{"formula": "2H-tungsten ditelluride", "case": "two-dimensional crystal, 3 layers", "xc": "HSE06@PBE", "ionization energy [eV]": 4.62}
{"formula": "Zr2S2TeSe", "case": "sheet", "xc": "revPBE", "ionization energy [eV]": 5.19}
{"formula": "trigonal ordered Ga0.75Al0.25N", "sg": "P3m1, trigonal", "case": "(11-20) surface, 4.8 Å film", "xc": "PBE", "ionization energy [eV]": 5.51}
{"formula": "Ba2CdAs2", "sg": "Cmc21", "case": "(100) surface, 6.8 Å film", "xc": "WC", "ionization energy [eV]": 3.40}
{"formula": "tetragonal ordered YSc0.5In0.5N2", "sg": "I4/mmm, tetragonal", "case": "(100) surface, 11.9 Å film", "xc": "BLYP", "ionization energy [eV]": 3.27}
{"formula": "monoclinic ordered Mg0.5Zn0.5O", "sg": "C2/m, monoclinic", "case": "(010) surface, 7.5 Å film", "xc": "RPBE+D3", "ionization energy [eV]": 4.56}
{"formula": "1T-SnSe2", "sg": "P-3m1", "case": "sheet, 1 layer", "xc": "PBE", "ionization energy [eV]": 5.78}
{"formula": "orthorhombic Al2GaAs3", "sg": "Imm2, orthorhombic", "case": "(010) surface, 18.3 Å film", "xc": "HSE06@PBE", "ionization energy [eV]": 5.54}
{"formula": "In3Al2GaP3As3", "sg": "Cm", "case": "(010) surface, 18.4 Å film", "xc": "PBEsol", "ionization energy [eV]": 5.20}
{"formula": "hexagonal ordered InTe0.5Se0.5", "sg": "P6_3mc, hexagonal", "case": "two-dimensional crystal, 1 layer", "xc": "rev-vdW-DF2", "remark": "doubtful", "ionization energy [eV]": 5.51}
{"formula": "InGa3AsPSb2", "sg": "Cm", "case": "(010) surface, 10.5 Å film", "xc": "r2SCAN", "ionization energy [eV]": 4.99}
{"formula": "CrPS4", "sg": "C2/m", "case": "sheet, 2 layers", "xc": "LDA", "ionization energy [eV]": 5.74}
{"formula": "Hf2SSe3", "sg": "Pm", "case": "sheet, 1 layer", "xc": "rev-vdW-DF2", "ionization energy [eV]": 5.80}
{"formula": "monoclinic sodium hexachloroniobate", "sg": "P2_1/c, monoclinic", "case": "two-dimensional crystal, 2 layers", "xc": "PBE+D3(BJ)", "ionization energy [eV]": 7.64}
{"formula": "monoclinic K5RbCl6", "sg": "C2/m, monoclinic", "case": "(010) surface, 6.7 Å film", "xc": "HSE06@PBE", "ionization energy [eV]": 6.71}
{"formula": "CdZnS2", "sg": "R3m", "case": "(11-20) surface, 6.0 Å film", "xc": "PBE", "ionization energy [eV]": 5.96}
{"formula": "rhombohedral ordered AlAs0.5Sb0.5", "sg": "R3m, rhombohedral", "case": "(11-20) surface, 4.2 Å film", "xc": "HSE06", "ionization energy [eV]": 5.83}
{"formula": "tetragonal bismuth oxide iodide", "sg": "P4/nmm, tetragonal", "case": "two-dimensional crystal, 2 layers", "xc": "LDA", "ionization energy [eV]": 6.50}
{"formula": "monoclinic ordered W0.5Mo0.5S0.5Te1.5", "sg": "Cm, monoclinic", "case": "two-dimensional crystal, 1 layer", "xc": "r2SCAN+rVV10", "remark": "doubtful", "ionization energy [eV]": 5.31}
{"formula": "hexagonal magnesium telluride", "sg": "P6_3mc, hexagonal", "case": "(10-10) surface, 4.0 Å film", "xc": "PBE+D3", "ionization energy [eV]": 5.73}
{"formula": "zinc-blende GaAs", "sg": "F-43m", "case": "(110) surface, 22.0 Å film", "experiment": "ionisation energy 5.5 eV (zinc blende, single crystal, (110) face, cleaved in UHV)", "xc": "SCAN", "ionization energy [eV]": 5.07}
{"formula": "rhombohedral B2NP", "sg": "R3m, rhombohedral", "case": "(11-20) surface, 8.6 Å film", "xc": "r2SCAN", "ionization energy [eV]": 5.01}
{"formula": "trigonal ordered Cd0.5Hg0.5S", "sg": "P3m1, trigonal", "case": "(11-20) surface, 6.2 Å film", "xc": "PW91", "ionization energy [eV]": 5.96}
{"formula": "trigonal H2CdO2", "sg": "P-3m1, trigonal", "case": "two-dimensional crystal, 2 layers", "xc": "r2SCAN+D3(BJ)", "ionization energy [eV]": 4.55}
{"formula": "tetragonal barium zirconate", "sg": "I4/mcm, tetragonal", "case": "(100) surface, 9.0 Å film", "xc": "PBE", "ionization energy [eV]": 5.82}
{"formula": "monoclinic Ni2CdBr6", "sg": "C2/m, monoclinic", "case": "two-dimensional crystal, 2 layers", "xc": "LDA", "ionization energy [eV]": 6.20}
{"formula": "α-Al2O3", "sg": "R-3c", "case": "(0001) surface, 6.6 Å film", "xc": "HSE06@PBE", "ionization energy [eV]": 8.18}
{"formula": "ordered SnS0.5Se1.5", "case": "two-dimensional crystal", "xc": "PBEsol", "remark": "doubtful", "ionization energy [eV]": 5.99}
{"formula": "ZnMg5O6", "case": "(100) slab, about 13 Å thick", "xc": "LAK", "ionization energy [eV]": 5.38}
{"formula": "orthorhombic ordered AlP0.5As0.5", "sg": "Pmn2_1, orthorhombic", "case": "(110) surface, 10.2 Å film", "xc": "PW91", "ionization energy [eV]": 5.53}
{"formula": "Al5P2As3", "sg": "Cm", "case": "(010) surface, 7.9 Å film", "xc": "revPBE+D3(BJ)", "ionization energy [eV]": 5.45}
{"formula": "zincblende indium antimonide", "case": "(110) surface, 11.7 Å film", "experiment": "ionisation energy 4.77 eV (single crystal, (110) face, 300 K, p-type, 5e14 cm-3, photoelectric emission)", "xc": "WC", "ionization energy [eV]": 4.56}